First-principles data

Compound  Symmetry  Theory  Result
Ni3Si2  R-3m  PBEsol+DMFT  largest persistent d-electron local moment in the paramagnet 0.024 μB; largest unscreened (instantaneous) d-shell local moment 0.987 μB; quasiparticle mass enhancement 1.211
CuMn2Si  P4/mmm  PBEsol+DMFT  largest persistent d-electron local moment in the paramagnet 2.369 μB; largest unscreened (instantaneous) d-shell local moment 2.867 μB
CrNa2OCl5  Cm  PBEsol+DMFT  largest persistent d-electron local moment in the paramagnet 1.125 μB; largest unscreened (instantaneous) d-shell local moment 1.913 μB
MnNb2  I4/mcm  PBEsol+DMFT  largest persistent d-electron local moment in the paramagnet 0.791 μB; largest unscreened (instantaneous) d-shell local moment 2.179 μB; quasiparticle mass enhancement 1.508